Calculated properties

| Formula | Symmetry | Theory | Result |
|---|---|---|---|
| RbCoCrF₆ | C2/m | r2SCAN+U | mean spins with what they induce (Co) 3 μB |
| Li₂SrOs₂O₇ | I4/mmm | r²SCAN | mean spins with what they induce (Os) 2.25 μB |
| KNi(CO3)2 | R-3 | r²SCAN | mean spins with what they induce (Ni) 1 μB |
| MnVO3 | Cmcm | r2SCAN+U | mean spins with what they induce (Mn) 5 μB; mean spins with what they induce (V) 1 μB |